Simulation summary

4H-SiC, B–Cl defect pair (B_Si–Cl_C), polytype 4H, defect charge 0, local symmetry C1 by RPBE at r2SCAN's lattice -> mean B–C distance (defect B to 3 C neighbours) 1.644 angstrom